Computed values

With r2SCAN, we obtain for Ni9Si [No. 2] a largest atomic moment of 0.63 μB, a magnetisation of 0.53 T, a size of the spin polarisation at Fermi level of 64 % and a lead of parallel spins over the best other order of 29 meV per magnetic atom.
Calculations on Cu2Pt3Co [No. 123] with r2SCAN yield a largest atomic moment of 2.26 μB, a magnetisation of 0.41 T, a size of the spin polarisation at Fermi level of 40 % and a lead of parallel spins over the best other order of 4 meV per magnetic atom.
With r2SCAN, we obtain for Ir16ZnSr7O48 [No. 157] (remark: the magnetic order is undecided) a largest atomic moment of 0.73 μB and a magnetisation of 0.02 T.
With r²SCAN+U+rVV10, we obtain for NiW2O7 [P2/c] a largest atomic moment of 1.70 μB, a magnetisation of 0.00 T and a lead of parallel spins over the best other order of -6 meV per magnetic atom.